Computed values

formula & space group & method & result \\
\hline
BaMgSbF & P4/nmm, No. 129 & r2SCAN & magnetic moment per atom 0.00 μ_B/atom \\
Na2Au3In & P63/mmc & r2SCAN & formation energy -0.36 eV per atom \\
CrSbO$_4$ & I4$_1$md, No. 109 & r2SCAN+U & maximum magnetic moment on an individual atom 2.41 μ_B; μ_0M_s 0.00 T; energy by which FM order is favored over the best competing order -8.6 meV per magnetic atom \\
BiGeTe$_3$ & R$\bar{3}$, No. 148 & r2SCAN+D4 & magnetic moment per atom 0.00 μ_B/atom \\
Mn2Be17 & P-6m2 & r2SCAN & calculated band gap 0.00 eV \\
LiAl(SO$_4$)$_2$ & C2/m, No. 12 & r2SCAN & formation energy -2.00 eV per atom \\
C15 GdPt$_2$ & - & r2SCAN & K$_0$ 175 GPa \\
Tl2HgBr4 & P21 & r2SCAN+rVV10 & calculated band gap 2.50 eV \\